cadmium mercury zinc sulfide (Cd3HgZn2S6) (space group P3m1, #156) by DFT (PBE) → ΔEf -0.59 eV atom⁻¹
ordered MgTe0.25Se0.75 (space group R3m, #160) by MACE-MPA-0 (machine-learned potential) → ΔEf -1.16 eV atom⁻¹
Cr1 Mo1 O3 S3 (space group Pm, #6) by PBE+D3(BJ) → ΔEf -1.00 eV atom⁻¹
ScHF2 (space group P4/mmm) by MS2 → ΔEf -2.72 eV atom⁻¹
Br1 Cs1 P1 Sc1 (space group R3m, #160) by MACE-MPA-0 (machine-learned potential) → ΔEf -1.27 eV atom⁻¹
magnesium zinc oxide (Mg5Zn2O7) (space group C2/m, #12) by r2SCAN meta-GGA → ΔEf -2.56 eV atom⁻¹
cubic GeTe (space group Fm-3m, #225) by DFT (PBE) → ΔEf -0.07 eV atom⁻¹ [experimental value: GeTe (R3m): formation enthalpy = -32.64 kJ/mol, or -0.16912 eV/atom (298 K)]
rhenium molybdenum telluride (ReMoTe4) (space group P-6m2, #187) by rev-vdW-DF2 (remark: doubtful) → ΔEf -0.01 eV atom⁻¹
Bi1 Ge2 S5 Sb1 (space group R3m, #160) by r2SCAN+rVV10 → ΔEf -0.29 eV atom⁻¹
yttrium cadmium germanide (YCd2Ge2) (space group P-3m1, #164) by DFT (PBE) → ΔEf -0.31 eV atom⁻¹
Mo1 S2 Se2 Ta1 (space group P-6m2, #187) by DFT (PBE) (remark: doubtful: it includes the strain energy of another functional's geometry) → ΔEf -0.78 eV atom⁻¹
sodium nickel fluoride (Na2Ni2F7) (space group Imma, #74) by PBE+U → ΔEf -2.47 eV atom⁻¹
Mg2GeO2S2 (space group Cm) by r2SCAN meta-GGA (remark: doubtful: it includes the strain energy of another functional's geometry) → ΔEf -1.69 eV atom⁻¹
Pt3Mg3SnSb (space group Pmm2) by DFT (PBEsol) → ΔEf -0.40 eV atom⁻¹
Fe-Co-Pt compound FeCoPt2 (space group Fm-3m, #225) by MACE-MPA-0 (machine-learned potential) (remark: not the ground state) → ΔEf -0.01 eV atom⁻¹
silver gold chloride (AgAuCl2) (space group P3m1, #156) by PBE+D3(BJ) → ΔEf -0.12 eV atom⁻¹
ordered Cd0.2Hg0.8S (space group P3m1, #156) by DFT (PBE) (remark: doubtful: it includes the strain energy of another functional's geometry) → ΔEf -0.26 eV atom⁻¹
TaNbN2 (space group P4/mmm) by DFT (PBE) → ΔEf -0.93 eV atom⁻¹
ScYAl2N4 (space group Pm) by MACE-MPA-0 (machine-learned potential) → ΔEf -1.45 eV atom⁻¹
titanium bismuth iron oxide (TiBiFe2O6) (space group R3, #146) by revPBE (remark: doubtful: it includes the strain energy of another functional's geometry) → ΔEf -1.55 eV atom⁻¹
zinc indium scandium oxide (Zn2InScO5) (space group P63/mmc, #194) by r2SCAN meta-GGA (remark: doubtful: it includes the strain energy of another functional's geometry) → ΔEf -2.26 eV atom⁻¹
Ge1 Mg1 O2 (space group P4mm, #99) by vdW-DF-cx → ΔEf -1.76 eV atom⁻¹
Te2MoO9 (space group P-3m1) by DFT (PBEsol) (remark: doubtful) → ΔEf -1.19 eV atom⁻¹
RuCo2Si6 (space group P-3m1) by MACE-MPA-0 (machine-learned potential) → ΔEf -0.41 eV atom⁻¹